DFT results

an unsupported 6-cation-layer Hf0.5Zr0.5O2 (100) slab cleaved from the monoclinic P21/c phase (2 NH3 adsorbed on each side of the slab per 27 Å² cell, alternating Hf and Zr cation planes) was studied in r²SCAN+rVV10 (remark: the same calculation in HSE06 missed its lab check; sensitive to the arrangement of H; the k-mesh can miss a band edge), where its average bulk-referenced IP of the two surfaces equals 4.46 eV.

Within one-shot HSE06 on r²SCAN+rVV10 orbitals and geometries, an unsupported 8-cation-layer (011) slab cleaved from ferroelectric o-ZrO2 (Pca21) (polar axis c, with 1 × (O²⁻ added on the positive face and O²⁻ taken off on the negative face) per 38 Å² cell) (remark: this method missed its lab check; it may have no barrier to the lower form; only metastable; the k-mesh can miss a band edge) is found to have an IP (bulk VBM, P⁺ surface) of 7.97 eV and a depth of the bulk valence band maximum below the vacuum level of the negative polar face of 6.54 eV.

Within one-shot HSE06 on r²SCAN+rVV10 orbitals and geometries, an unsupported 6-cation-layer (001) slab cleaved from ferroelectric o-HfO2 (Pca21) (c as the polar axis, per 1×2 cell of area 52 Å²: 1 Ba replacing Hf in the innermost layers, 1 O missing, negative surface decorated with 2 H⁺ and positive surface with as many OH⁻) (remark: not checked against measurements; the doped film is only metastable; includes a lasting rearrangement of the host; sensitive to the arrangement of H; the k-mesh can miss a band edge) is found to have an ionization energy at the positive polar face of 7.17 eV, an IE of the P⁻ face of 6.56 eV, an electron affinity of the positive polar surface of 1.95 eV, an electron affinity χ of the negatively poled surface of 1.35 eV and a theoretical energy gap (counting any surface states) of 5.21 eV.

Within one-shot HSE06 on r²SCAN+rVV10 orbitals and geometries, an unsupported 6-cation-layer ZrO2 (-111) slab cleaved from the monoclinic P21/c phase (adsorbate-free, 2 La substituted for Zr and 1 O removed per 44 Å² cell, La at the film center) (remark: not checked against measurements; the k-mesh can miss a band edge) is found to have an IP (surface with the higher vacuum level) of 7.62 eV, an ionization potential (IP) at the face with the lower vacuum level of 7.29 eV, an EA (higher-vacuum-level surface) of 3.12 eV, a depth of the conduction band minimum below the lower of the two surface vacuum levels of 2.78 eV and a theoretical energy gap (counting any surface states) of 4.51 eV.

Within one-shot HSE06 on r²SCAN+rVV10 orbitals and geometries, an unsupported 6-cation-layer (010) slab cleaved from ferroelectric o-HfO2 (Pca21) (2 × 1 surface unit cell, both faces bare, polar direction [001]) (remark: this method missed its lab check; the k-mesh can miss a band edge) is found to have an IP (bulk VBM, higher-vacuum-level side) of 9.34 eV and an E_vac − E_VBM(bulk) on the side with the lower vacuum level of 9.31 eV.

a freestanding anatase (I41/amd) TiO2 (101) slab with 4 cation layers (2×1 lateral supercell (A = 39 Å²), top and bottom surfaces each carrying 4 HF) was studied in one-shot HSE06 on r²SCAN+rVV10 orbitals and geometries (remark: not checked against measurements; some molecules are loosely bound and turn easily; sensitive to the arrangement of H; the k-mesh can miss a band edge), where its IP (surface with the higher vacuum level) equals 9.54 eV and its ionization potential (IP) at the face with the lower vacuum level equals 9.08 eV.

a free-standing (01-12) film of 14 cation layers cut from α (corundum, R-3c) Al2O3 (indexed on a 4.8 × 4.8 × 13.0 Å cell, bare) was studied in one-shot HSE06 on r²SCAN+rVV10 orbitals and geometries (remark: not checked against measurements; the k-mesh can miss a band edge), where its E_vac − E_VBM averaged over both surfaces equals 7.47 eV, its mean of the top- and bottom-surface EAs equals 1.60 eV and its theoretical energy gap (counting any surface states) equals 5.87 eV.

a free-standing (210) film of 26 cation layers cut from rock salt (Fm-3m) MgO (bare) was studied in r²SCAN+rVV10 (remark: not checked against measurements; the k-mesh can miss a band edge), where its E_vac − E_VBM averaged over both surfaces equals 5.61 eV, its mean of the top- and bottom-surface EAs equals 1.73 eV and its theoretical energy gap (counting any surface states) equals 3.88 eV.

Within r²SCAN+rVV10, an unsupported 6-cation-layer Hf0.5Zr0.5O2 (-111) slab cleaved from the monoclinic P21/c phase (Hf and Zr in alternate planes, bare, doped with 2 Gd for Hf and 1 O vacancy per 44 Å² cell, dopants in the second cation layer) (remark: not checked against measurements; includes a move of the O vacancy to the surface; the k-mesh can miss a band edge; 4f levels left out) is found to have a depth of the valence band maximum below the vacuum level of the face near the dopants of 6.47 eV, an E_vac − E_VBM at the far surface of 6.81 eV, an electron affinity of the surface near the dopants of 2.40 eV, an electron affinity χ on the far side of the film of 2.75 eV and a theoretical energy gap (counting any surface states) of 4.06 eV.